According to HSE06 hybrid DFT, Al on Si's site near the interface of SiO2 on Si(001) (3.6 Å into the Si from interface 1) (remark: one site in one model; one charge is only metastable; this method missed its lab check) has a transition level above valence band of Si (+1/0) of -0.15 eV. According to harmonic transition-state theory on r2SCAN+rVV10//rev-vdW-DF2, the reaction Rh(Me-amd)(CO)2* → Rh(CO)2* + Me-amd* on Rh(111) precovered with 5.7 NH per nm² (1.57 nm² cell, Me-amd: N,N'-dimethylacetamidinate) (remark: the same calculation in rev-vdW-DF2 missed its lab check on clean surfaces' barriers; the barrier may be too high, as the path starts above the reactants' lowest state; the slab's lower magnetic state isn't used; may be too fast, as any rise to the separated fragments isn't counted) has a log10 of the forward rate constant in s⁻¹ (200 °C) of 8.1, a log10 of the forward rate constant in s⁻¹ (300 °C) of 8.8, a log10 of the forward rate constant in s⁻¹ (400 °C) of 9.2 and a log10 of the reaction probability per collision from the gas (300 °C, if the layer doesn't block it) of 0.0. According to DD-PBE0 on HSE06 geometries, Ir on Si's site in alpha-quartz SiO2 (P3221) (charge -1, spin 1, about C2 symmetry, nucleus: Ir with 4 O at 1.94 to 1.95 Å, part of the defect and with the most spin) (remark: transition-metal guests' couplings missed their lab check; much of the isotropic part may be the PAW potential's error; the PAW potential made test molecules' isotropic parts too large; the orbital term is left out, and may be large; the isotropic part lacks core polarization) has an isotropic ¹⁹³Ir hyperfine coupling a of -95.2 MHz. According to DD-PBE0 on HSE06 geometries, a Br substitutional on O in bixbyite In2O3 (Ia-3) (charge +2, spin 1/2, about C1 symmetry, nucleus: In with 5 O at 2.06 to 2.22 Å and 1 Br at 2.97 Å, 5.12 Å from the atom with the most spin) (remark: the isotropic part lacks core polarization) has an isotropic ¹¹⁵In hyperfine coupling a of -45.7 MHz and an axial ¹¹⁵In hyperfine coupling b (A∥ = a + 2b) of 2.25 MHz.